Task: estimate the r²SCAN ΔSCF on r²SCAN+rVV10 geometries result for an I atom (in HfI3; bonded to Hf; accepting an H bond from O; one of 3 alike) of the adsorbed product of the step O-H* + HfI4 → O-HfI3* + HI on hydroxylated α-Al2O3 (0001) facet with bridge-bonded OH at a surface concentration of 15.3/nm² (adsorption density 0.73 nm⁻²) (remark: its lab check passed, but had no case like this; the product may have lower forms).
Answer: I 3d5/2 core-level binding energy (CLBE, from the surface's pre-adsorption vacuum level, aligned to one measured peak) 623.35 eV

Q: What does RPBE ΔSCF on r²SCAN+rVV10 geometries give for an I atom (bonded to Ti, and to 3 Ru of the surface; one of 2 alike) of intact adsorbed TiI4 on adsorbate-free Ru(0001) (adsorption density 0.99 nm⁻²) (remark: its lab check passed, but had no case like this; partly dissociated, with a bond stretched by over 18%; at best metastable, as a reacted form is lower)?
A: The I 3d5/2 binding energy (referenced to the Fermi level, calibrated to one measured line) is 620.15 eV.

Task: estimate the PBEsol ΔSCF on r²SCAN+rVV10 geometries result for an I atom (bonded to Si, and to Si and Co of the surface; one of 2 alike) of intact adsorbed SiI4 on clean Si-Co-Si trilayer-terminated CoSi2(111) (adsorption density 0.91 nm⁻²) (remark: its lab check passed, but had no case like this; at best metastable, as a reacted form is lower).
Answer: I 3d5/2 binding energy (referenced to the Fermi level, calibrated to one measured line) 619.81 eV